Task: estimate the PBE result for Hf5C2N3 (R-3m).
Answer: incompressibility 256 GPa